When monolayer GeS on CoSi2(111) is calculated with r²SCAN+rVV10 (remark: the sheet didn't stay whole), the work of separation without relaxation is 1.24 J/m2, the interlayer distance is 2.23 Å, the contact work function is 5.26 eV and the ΔE_vac on adding the sheet is -0.860 eV.
When 1L HfSe2 contacted by Mo(110) is calculated with r²SCAN+rVV10, the work of separation without relaxation is 1.44 J/m2, the interlayer distance is 2.37 Å, the contact work function is 4.65 eV and the ΔE_vac on adding the sheet is 0.174 eV.
When 1L SnS2 contacted by 1T-TaS2 is calculated with r²SCAN+rVV10, the work of separation without relaxation is 0.243 J/m2, the interlayer distance is 3.30 Å, the contact work function is 5.19 eV and the ΔE_vac on adding the sheet is 0.0910 eV.
When 1L SnS contacted by graphite is calculated with r²SCAN+rVV10, the work of separation without relaxation is 0.293 J/m2, the interlayer distance is 3.46 Å, the contact work function is 4.53 eV and the ΔE_vac on adding the sheet is 0.259 eV.